Computed values

Q: What does PET-OMat-S (machine-learned potential) give for Cu₂Cr (space group I4/mmm)?
A: The atomic volume is 12.8 Å^3/atom.

Task: estimate the PBEsol+DMFT result for Sn₂AuNi₉ (space group P4/mmm).
Answer: largest lasting magnetic moment of any d shell in the paramagnetic regime 0.283 μ_B, largest instantaneous d-shell moment m_inst 1.020 μ_B and quasi-particle mass in units of the bare band mass 1.827

Q: What does HSE06 give for SnTi₃ (space group Pm3̄m) (+3.38% shear strain between [110] and [001]) (remark: doubtful)?
A: The average Fermi velocity is 2.239 10⁵ m/s.

Q: What does r²SCAN give for Cd₂SnS₂Se (space group I4mm) (+1.5% biaxial strain in the (110) plane, other dimensions held)?
A: The calculated E_gap is 0.00 eV.

Q: What does PET-MAD-S 1.6 (machine-learned potential) give for AlIn₅Sb₆ (space group Pm)?
A: The θD from the mean sound velocity is 202.6 K.

Task: estimate the GGA-PBEsol result for Ni₄PdPt₂ (space group C2/m) (spins ferromagnetic).
Answer: atomic volume 12.5 Å^3/atom

Task: estimate the r²SCAN result for VZnCd2Al3 (space group C2/m).
Answer: atomic volume 17.8 Å^3/atom

Q: What does PBEsol+DMFT give for CoScF₆ (space group R3̄) (on the lattice of TlCoF6)?
A: The largest lasting magnetic moment of any d shell in the paramagnetic regime is 3.818 μ_B and the largest instantaneous d-shell moment m_inst is 3.840 μ_B.

Task: estimate the HSE06 result for LaKCl₄ (space group P4/mmm) (on the lattice of KLaBr4).
Answer: calculated smallest direct gap 5.270 eV, GH 7.52 GPa, Young's modulus (Voigt–Reuss–Hill average) 18.79 GPa, single-crystal elastic constant C11 35.13 GPa, single-crystal elastic constant C12 16.24 GPa and single-crystal elastic constant C13 0.11 GPa

Q: What does vdW-DF-cx give for Zr2CrAg (space group P4/mmm) (-2% biaxial strain in the (001) plane)?
A: The average DOS within approximately ±0.2 eV of the Fermi level is 1.015 states/eV per atom and the average Fermi velocity is 3.025 10⁵ m/s.

Q: What does HSE06 give for Al₄ZnAs₄S (space group R3m)?
A: The calculated smallest direct gap is 2.343 eV.

Task: estimate the rev-vdW-DF2 result for Re₃Se₂Te₄ (space group P6̄m2).
Answer: formation energy per atom 0.15 eV/atom